[r2SCAN+U] BaFe2(P2O7)2 (space group P-1): rigidity modulus = 44.7 GPa, elastic modulus = 106 GPa, Poisson's ratio = 0.19, crystal density = 3.49 g/cm^3, bulk modulus (K) = 54.5 GPa, universal anisotropy index A^U = 0.40
[r2SCAN] Ti6FeZn (space group I4/mmm): wavelength of the dip in reflectivity = 480 nm, reflectance at the local minimum of the reflection spectrum = 52 %
[r2SCAN+rVV10] Hg2USe2 (space group C2/m): bare Drude plasma energy = 2.35 eV, minimum Drude plasma frequency over polarization directions = 1.52 eV, lowest-energy plasmon = 12.84 eV, percentage of solar radiation absorbed by an opaque slab = 66 %, T_vis of a 10 nm film = 41 %, hyperbolic bandwidth = 0.02 eV
[r2SCAN+U] SrCoCmO4 (space group I4mm): shortest Co–O bond length = 1.89 Å, minimum Cm–O interatomic distance = 2.35 Å, shortest Sr–O bond length = 2.41 Å